- CrBO₄ [I-4]: r2SCAN largest spin moment on one atom 1.033 μB